Computed values

TiO2, (101) film, about 10 Å thick
functional: LAK
ionization energy: 7.15 eV

Sn₂GeSe₆ (P3̄1m), sheet, layer number N = 1
functional: r²SCAN+rVV10
cleaving energy: 0.27 J/m²

Rb₂SnBr₃Cl₃ (Fmm2), neutral native Cl interstitial, 36-atom cell, μ_i = μ_i(pure element)
functional: PBE
formation enthalpy: 1.50 eV

AlCu(112̄0) surface (P6̄m2), 8.3 Å thick
functional: LDA
remark: doubtful: it includes the strain energy of another functional's geometry
surface energy γ: 1.29 J/m²

hexagonal LaCl3 (P63/m), (0001) surface, 8.6 Å film
functional: PBEsol
⟨d_NN⟩: 2.781 Å
geometric slab thickness excluding atomic radii: 6.870 Å
minimum interatomic distance: 2.748 Å

ZnCdO2 (P4/mmm), (110) surface, 9.2 Å film
functional: r2SCAN
ionization energy: 4.68 eV

Zn₂STe (P3m1)
functional: GLLB-SC
computed band gap: 0.87 eV
experiment: ZnS0.5Te0.5 (alloy): band gap 2.36 eV

ZrTiS₄ (P2₁/m)
functional: PET-OMAD-S+D3(BJ) (machine-learned potential)
mean atomic volume: 17.4 Å^3/atom

HfNi2Si2 (I4/mmm)
functional: r2SCAN
near-Fermi-level density of states (DOS, window half-width ≈ 0.4 eV): 0.502 states/eV per atom

Hg2MgSeTe2 (I-4m2), (100) surface, 9.2 Å film
functional: HSE06
computed smallest direct gap: 1.551 eV

AgCuIn₄ (I422), Li at the Ag position, substituted fraction x = 1/4
functional: PBEsol
unit-cell parameter a: 6.718 Å
c lattice constant: 5.404 Å
average distance from the dopant site to its 10 nearest neighbors: 2.796 Å
relative change in mean atomic volume: -0.746 %

Cs₆ZnSe₄ (P6₃mc)
functional: PET-OMat-S (machine-learned potential)
elastic stiffness c44: 8.47 GPa
largest normal-mode wavenumber at the simulation cell's Brillouin-zone center: 139.0 cm-1
ν (Hill average): 0.281
aggregate compressional wave velocity V_P: 2.426 km s⁻¹
polycrystalline transverse sound velocity: 1.339 km s⁻¹
θ_D from elastic constants: 127.3 K

MgPb(001) surface (C2/m), 10.7 Å thick
functional: PBE
⟨d_NN⟩: 3.139 Å
geometric slab thickness excluding atomic radii: 8.308 Å
minimum interatomic distance: 3.127 Å

Zn₂SO (P4̄m2)
functional: AM05
B_0: 100 GPa

Ge₂SSe (P2₁/m), sheet, thickness of 3 layers
functional: LDA
EA: 3.86 eV

Cd2Zn3Se2Te3 (R3m)
functional: PBE
G_VRH: 18.24 GPa
modulus of elasticity (Hill average): 47.96 GPa
elastic stiffness c11: 70.00 GPa
elastic stiffness c12: 29.81 GPa
elastic stiffness c13: 26.77 GPa